{"formula": "ScMn6Ga6", "sg": "Imm2", "xc": "r2SCAN meta-GGA", "elastic shear modulus [GPa]": 64.2, "Young's modulus [GPa]": 154, "Poisson ratio (ν)": 0.20, "theoretical density [g cm⁻³]": 6.66, "bulk modulus [GPa]": 84.3, "universal anisotropy index A^U": 0.11}
{"formula": "Ca2MgAl3", "sg": "#166", "xc": "r2SCAN meta-GGA", "elastic shear modulus [GPa]": 40.1, "Young's modulus [GPa]": 95.4, "Poisson ratio (ν)": 0.19, "theoretical density [g cm⁻³]": 2.27, "bulk modulus [GPa]": 51.4, "universal anisotropy index A^U": 0.05}
{"formula": "In (indium)", "sg": "#166", "xc": "r2SCAN meta-GGA", "elastic shear modulus [GPa]": 12.7, "Young's modulus [GPa]": 34.5, "Poisson ratio (ν)": 0.36, "theoretical density [g cm⁻³]": 7.02, "bulk modulus [GPa]": 39.2, "universal anisotropy index A^U": 6.1, "lab value": "In (A6, I4/mmm): density = 7.31 g/cm³ (298 K); In (I4/mmm): shear modulus = 3.7 GPa, bulk modulus = 41.1 GPa (300 K); In (face-centred tetragonal, I4/mmm): Young's modulus = 10.8 GPa; In (tetragonal): Poisson's ratio = 0.45 (polycrystal, derived from measured elastic moduli)"}
{"formula": "Cs2PdCl4 (cesium tetrachloropalladate(II))", "sg": "#123", "xc": "r2SCAN+rVV10", "elastic shear modulus [GPa]": 7.4, "Young's modulus [GPa]": 18.7, "Poisson ratio (ν)": 0.26, "theoretical density [g cm⁻³]": 3.39, "bulk modulus [GPa]": 12.6, "universal anisotropy index A^U": 0.78, "lab value": "density = 3.39 g/cm³ (tetragonal)"}